Simulation summary

[HSE06] PbSe in P63/mmc: calculated least direct gap = 1.62 eV [experimental value: PbSe (rocksalt, Fm-3m): smallest direct gap = 0.29 eV (300 K, direct)]
[r2SCAN+U] CsMnCrF6 in Imma: calculated band gap = 2.4 eV
[r2SCAN+U] orthorhombic FeOCl in Pmm2: magnetic moment = 0.0 μB/atom
[r2SCAN+U+rVV10] monoclinic K3NaFeCl6 in C2: magnetic moment = 0.0 μB/atom
[r2SCAN+rVV10] orthorhombic LiBi3O4I2 in Cmcm: magnetic moment = 0.0 μB/atom
[r2SCAN+U+rVV10] orthorhombic ordered TiBr0.5Cl1.5 in Ima2: largest atomic moment = 1.54 μB, magnetisation = 0.00 T, lead of parallel spins over the best other order = -29 meV per magnetic atom
[PBE] tetragonal BaCaSc2O5 in P4/mmm: formation energy = -3.2 eV/atom
[r2SCAN] MnMo2O7 in P-6m2: magnetic moment = 0.0 μB/atom
[r2SCAN] hexagonal NbBeB in P6_3/mmc: formation energy = -0.7 eV/atom
[PBE] tetragonal CeCuAs2 in P4/nmm: volume = 20 Å³/atom
[r2SCAN+rVV10] KVCl3 in P63/mmc: volume = 24 Å³/atom
[optB86b-vdW] tetragonal NaTlF4 in I4_1/amd: volume = 13 Å³/atom